DFT results

We ran SCAN on tetragonal SnHfPb$_2$O$_6$ (space group I4mm) (at p = 6 GPa) and found that its theoretical band-gap energy is 2.8 eV.

When a two-dimensional crystal of FeCrBr$_4$ is calculated with GGA-PBE (remark: not the ground state), the theoretical band-gap energy is 0.0 eV.